DFT results

r2SCAN gives Ta3Ni4IrPt2 (Pmmn, orthorhombic) a bulk modulus B of 241 GPa.